aqueous cleavage of the Si-O bond of Si(OH)$_2$-O in the ring Si(OH)$_2$O(SiH$_2$O)$_2$ (a cluster model of strained SiO$_2$) by HF with HCl, 3 more waters included explicitly, 1 mol dm⁻³ etchant with its components already associated, proceeds associatively | ωB97M-V/C-PCM//B3LYP-D4 (remark: this method missed its lab check; the change with temperature is unreliable) | log10 of the reaction rate per bond in 1/s from the Eyring equation at 80 °C with the preassociated etchant complex at 1 M 2.0
joint HF–HCl attack on the Si-O bond of Si(OH)$_2$F-OH in water, 3 more waters included explicitly, 1 mol dm⁻³ etchant with its components already associated, proceeds associatively | ωB97M-V/C-PCM//B3LYP-D4 (remark: this method missed its lab check; the change with temperature is unreliable) | log10 of the reaction rate per bond in 1/s from the Eyring equation at 80 °C with the preassociated etchant complex at 1 M 3.8
Ge-H bond cleavage of cluster Ge(GeH$_3$)$_3$-H (Ge model) by OH⁻(aq) with N(CH$_3$)$_4$⁺(aq), microsolvated by 3 additional H2O, c(preassociated etchant) = 1 mol/L, direct path without an adduct | r²SCAN-D4/SMD//B3LYP-D4 (remark: this method missed its lab check; the change with temperature is unreliable; ωB97M-V's barriers for Ge and SiGe are far above those from measured etch rates) | log10 of the reaction rate per bond in 1/s from the Eyring equation at 80 °C with the preassociated etchant complex at 1 M -5.5
the aqueous cleavage of the Si-O bond of Si(OSiH3)3-OSiH3 (a cluster model of SiO2) by H2PO4⁻, 3 further explicit waters, etchant at 1 mol/L, associative path | LC-ωPBE-D3(BJ)/SMD//B3LYP-D4 (remark: this method missed its lab check; the change with temperature is unreliable) | log₁₀(k$_{TST}$/s⁻¹) per bond (80 °C, [etchant] = 1 M) 3.3 | log₁₀(k$_{TST}$/s⁻¹) per bond (160 °C, [etchant] = 1 M) 3.0
reaction of H$_3$PO$_4$ with Cd(OH)(H$_2$O)$_2$–SH (model compound for CdS) that cleaves the Cd–S linkage in aqueous solution, direct reaction in 1 M etchant without forming an adduct, 3 extra explicit solvent waters | ωB97M-V/C-PCM//B3LYP-D4 (remark: this method missed its lab check; the change with temperature is unreliable; the metal has fewer neighbors than in many solids, so may react far more easily than its film; the metal may hold too few waters; ωB97M-V's barriers on metals are below measured ones) | log₁₀(k$_{TST}$/s⁻¹) per bond (80 °C, [etchant] = 1 M) 4.5 | log₁₀(k$_{TST}$/s⁻¹) per bond (160 °C, [etchant] = 1 M) 6.3
aqueous Sn(OH)$_3$-OSn(OH)$_3$ + H$_2$O$_2$ reaction (Sn–O cleaved, etchant O–O bond preserved, SnO$_2$ cluster model), 3 extra explicit H2O, [etchant] = 1 M, incoming ligand coordinates to the metal first | LC-ωPBE-D3(BJ)/SMD//B3LYP-D4 (remark: this method missed its lab check; the change with temperature is unreliable; the metal has fewer neighbors than in many solids, so may react far more easily than its film; the metal may hold too few waters; ωB97M-V's barriers on metals are below measured ones; forms with a further bridge, which can be much lower, were left out) | log₁₀(k$_{TST}$/s⁻¹) per bond (80 °C, [etchant] = 1 M) 6.7
aqueous cleavage of the Sn-O bond of Sn(CH3)(OH)2-OSn(OH)2CH3 (a cluster model of a tin-oxo resist) by water (helped by NH3), 3 additional explicit water molecules, 1 M etchant, hydrolysis | r²SCAN-D4/SMD//B3LYP-D4 (remark: this method missed its lab check; the change with temperature is unreliable; the metal has fewer neighbors than in many solids, so may react far more easily than its film; the metal may hold too few waters; ωB97M-V's barriers on metals are below measured ones; forms with a further bridge, which can be much lower, were left out) | log₁₀(k$_{TST}$/s⁻¹) per bond (80 °C, [etchant] = 1 M) 8.2
aqueous cleavage of the Si-C bond of SiF$_3$-CH$_2$Cl (a cluster model of a low-k film, as made or after a plasma) by HF, explicit solvation by 3 further H2O, 1 mol dm⁻³ etchant, by an associative mechanism | ωB97M-V/C-PCM//B3LYP-D4 (remark: this method missed its lab check; the change with temperature is unreliable) | log₁₀(k$_{TST}$/s⁻¹) per bond (80 °C, [etchant] = 1 M) -9.1
aqueous cleavage of the Ge-F bond of Ge(OH)$_3$-F by HF with H$_3$O⁺, 3 more waters included explicitly, 1 mol dm⁻³ etchant with its components already associated, proceeds associatively | PBE0-D3(BJ)/SMD//B3LYP-D4 (remark: this method missed its lab check; the change with temperature is unreliable) | log10 of the reaction rate per bond in 1/s from the Eyring equation at 80 °C with the preassociated etchant complex at 1 M 5.9
aqueous oxidation of the Si-H bond of Si-H at a corner of a ten-atom cage cut from silicon and capped with H, as on a (111) face (a cluster model of silicon) by H2O2 with F⁻, 3 additional explicit water molecules, 1 M preassociated etchant, stepwise oxidation | PBE0-D3(BJ)/SMD//B3LYP-D4 (remark: this method missed its lab check; the change with temperature is unreliable) | log10 of the reaction rate per bond in 1/s from the Eyring equation at 80 °C with the preassociated etchant complex at 1 M -5.6
reaction of H$_3$O⁺(aq) with the SiBN model cluster SiF$_3$-NHBH$_2$ that hydrolyzes the Si–N bond, explicit solvation by 3 further H2O, 1 mol dm⁻³ etchant, by an associative mechanism | DLPNO-CCSD(T)/CBS//B3LYP-D4 plus ωB97M-V/SMD solvation (remark: this method missed its lab check; the change with temperature is unreliable; probably too high, as the hydronium must stay beside the bond; ωB97M-V's Si-N barriers are far below those from measured etch rates) | log₁₀(k$_{TST}$/s⁻¹) per bond (80 °C, [etchant] = 1 M) -3.0 | log₁₀(k$_{TST}$/s⁻¹) per bond (160 °C, [etchant] = 1 M) -1.8
H$_3$PO$_4$-assisted Si-O hydrolysis step in aqueous etching of SiO$_2$ (modeled by the Si(OSiH$_3$)(OH)$_2$-OH cluster), explicit solvation by 3 further H2O, 1 mol dm⁻³ etchant, by an associative mechanism | r²SCAN-D4/SMD//B3LYP-D4 (remark: this method missed its lab check; the change with temperature is unreliable) | log₁₀(k$_{TST}$/s⁻¹) per bond (80 °C, [etchant] = 1 M) 0.5 | log₁₀(k$_{TST}$/s⁻¹) per bond (160 °C, [etchant] = 1 M) 0.7
Si–O bond cleavage in the zirconium silicate cluster model SiF$_3$–OZr(OH)$_3$ by F⁻ in aqueous solution, explicit solvation by 3 further H2O, 1 mol dm⁻³ etchant, by an associative mechanism | PBE0-D3(BJ)/SMD//B3LYP-D4 (remark: this method missed its lab check; the change with temperature is unreliable; the metal has fewer neighbors than in many solids, so may react far more easily than its film; the metal may hold too few waters; forms with a further bridge, which can be much lower, were left out) | log₁₀(k$_{TST}$/s⁻¹) per bond (80 °C, [etchant] = 1 M) 7.1
the aqueous cleavage of the Zr-O bond of ZrF3-OSi(OH)3 (a cluster model of a silicate of Zr) by OH⁻, 3 further explicit waters, etchant at 1 mol/L, hydrolysis | PBE0-D3(BJ)/SMD//B3LYP-D4 (remark: this method missed its lab check; the change with temperature is unreliable; the metal has fewer neighbors than in many solids, so may react far more easily than its film; the metal may hold too few waters; ωB97M-V's barriers on metals are below measured ones; forms with a further bridge, which can be much lower, were left out) | log₁₀(k$_{TST}$/s⁻¹) per bond (80 °C, [etchant] = 1 M) 7.0
aqueous Sn(OH)$_2$F-OSn(OH)$_3$ + H$_2$O$_2$ reaction (Sn–O cleaved, etchant O–O bond preserved, SnO$_2$ cluster model), 3 extra explicit H2O, [etchant] = 1 M, incoming ligand coordinates to the metal first | PBE0-D3(BJ)/SMD//B3LYP-D4 (remark: this method missed its lab check; the change with temperature is unreliable; the metal has fewer neighbors than in many solids, so may react far more easily than its film; the metal may hold too few waters; ωB97M-V's barriers on metals are below measured ones; forms with a further bridge, which can be much lower, were left out) | log₁₀(k$_{TST}$/s⁻¹) per bond (80 °C, [etchant] = 1 M) 6.2
SiH(OH)$_2$-SiH$_3$ + OH⁻ + N(CH$_3$)$_4$⁺ (aqueous Si–Si cleavage, Si cluster model), 3 more waters included explicitly, 1 mol dm⁻³ etchant with its components already associated, proceeds associatively | ωB97M-V/C-PCM//B3LYP-D4 (remark: this method missed its lab check; the change with temperature is unreliable; rough, as its top isn't a saddle) | log10 of the reaction rate per bond in 1/s from the Eyring equation at 80 °C with the preassociated etchant complex at 1 M 5.4
the aqueous cleavage of the Si-Cl bond of Si(SiH3)3-Cl (a cluster model of silicon after a halogen's etch) by OH⁻, no further explicit waters, etchant at 1 mol/L, direct path with no adduct | DLPNO-CCSD(T)/CBS//B3LYP-D4 plus ωB97M-V/SMD solvation (remark: this method missed its lab check; the change with temperature is unreliable; rough, as its top isn't a saddle; with so few waters the barrier may be far off) | log₁₀(k$_{TST}$/s⁻¹) per bond (80 °C, [etchant] = 1 M) 8.6
the aqueous cleavage of the Al-N bond of Al(NH2)2(NH3)-NHAl(NH2)2(NH3) (a cluster model of AlN) by F⁻, 3 further explicit waters, etchant at 1 mol/L, a path on which the metal first binds the new group | ωB97M-V/C-PCM//B3LYP-D4 (remark: this method missed its lab check; the change with temperature is unreliable; the metal has fewer neighbors than in many solids, so may react far more easily than its film; the metal may hold too few waters; ωB97M-V's barriers on metals are below measured ones; forms with a further bridge, which can be much lower, were left out) | log₁₀(k$_{TST}$/s⁻¹) per bond (80 °C, [etchant] = 1 M) 3.0
the aqueous cleavage of the Si-N bond of Si(OPO(OH)2)(OH)2-NHSiH3 (a cluster model of nitride in phosphoric acid) by H2F3⁻, 3 further explicit waters, etchant at 1 mol/L, associative path | r²SCAN-D4/SMD//B3LYP-D4 (remark: this method missed its lab check; the change with temperature is unreliable; ωB97M-V's Si-N barriers are far below those from measured etch rates) | log₁₀(k$_{TST}$/s⁻¹) per bond (80 °C, [etchant] = 1 M) 9.5
the aqueous cleavage of the Hf-O bond of Hf(OH)3-OHf(OH)3 (a cluster model of HfO2) by HF, 6 further explicit waters, etchant at 1 mol/L, a path on which the metal first binds the new group | LC-ωPBE-D3(BJ)/SMD//B3LYP-D4 (remark: this method missed its lab check; the change with temperature is unreliable; the metal has fewer neighbors than in many solids, so may react far more easily than its film; the metal may hold too few waters; ωB97M-V's barriers on metals are below measured ones; forms with a further bridge, which can be much lower, were left out) | log₁₀(k$_{TST}$/s⁻¹) per bond (80 °C, [etchant] = 1 M) 4.7
hydrolysis of Si-O in Si(OH)$_3$-OH by water with H$_2$SO$_4$ assisting, in aqueous solution, 3 more waters included explicitly, 1 mol dm⁻³ etchant with its components already associated, proceeds associatively | r²SCAN-D4/SMD//B3LYP-D4 (remark: this method missed its lab check; the change with temperature is unreliable) | log10 of the reaction rate per bond in 1/s from the Eyring equation at 80 °C with the preassociated etchant complex at 1 M 2.5 | log10 of the reaction rate per bond in 1/s from the Eyring equation at 160 °C with the preassociated etchant complex at 1 M 2.6
the aqueous cleavage of the Ta-O bond of TaO(OH)2-OTaO(OH)2 (a cluster model of Ta2O5) by oxalic acid, 3 further explicit waters, etchant at 1 mol/L, a path on which the metal first binds the new group | LC-ωPBE-D3(BJ)/SMD//B3LYP-D4 (remark: this method missed its lab check; the change with temperature is unreliable; the metal has fewer neighbors than in many solids, so may react far more easily than its film; the metal may hold too few waters; ωB97M-V's barriers on metals are below measured ones; forms with a further bridge, which can be much lower, were left out) | log₁₀(k$_{TST}$/s⁻¹) per bond (80 °C, [etchant] = 1 M) 3.1
Ga-N bond cleavage of Ga(OH)$_2$(H$_2$O)-NHGa(OH)$_2$(H$_2$O) by aqueous H$_2$O$_2$ on a path conserving the O-O bond of H$_2$O$_2$, with Ga(OH)$_2$(H$_2$O)-NHGa(OH)$_2$(H$_2$O) a cluster model of GaN, 3 extra explicit H2O, [etchant] = 1 M, incoming ligand coordinates to the metal first | r²SCAN-D4/SMD//B3LYP-D4 (remark: this method missed its lab check; the metal has fewer neighbors than in many solids, so may react far more easily than its film; the metal may hold too few waters; ωB97M-V's barriers on metals are below measured ones; forms with a further bridge, which can be much lower, were left out) | log₁₀(k$_{TST}$/s⁻¹) per bond (25 °C, [etchant] = 1 M) -0.4
the aqueous cleavage of the Ge-O bond of Ge(OH)3-OGe(OH)3 (a cluster model of GeO2) by F⁻, 2 further explicit waters, etchant at 1 mol/L, associative path | r²SCAN-D4/SMD//B3LYP-D4 (remark: this method missed its lab check; the change with temperature is unreliable) | log₁₀(k$_{TST}$/s⁻¹) per bond (80 °C, [etchant] = 1 M) 5.0